## H in place of one Mo atom in the top plane of the Mo(100) surface, H sits at the side of the vacancy, whose formation is included
rev-vdW-DF2 results
remark: metastable, as the impurity lies lower away from the site
vertical position of H above the clean surface's outermost atoms: -0.18 Å
displacement Δr of H from its nominal lattice site: 1.48 Å
nearest-neighbor H–Mo distance: 1.92 Å
q_Bader(H): -0.39 e
max. host atom displacement: 0.33 Å